Computed values

| Crystal | Symmetry | Functional | Remark | Energy of mixing from SbSI and SbSeI in the P21/m structure [meV/atom] |
|---|---|---|---|---|
| Sb2SeSI2 | Pmn21 | GGA-PBEsol | doubtful: the cell and its end members may not have kept one structure | 1.735 |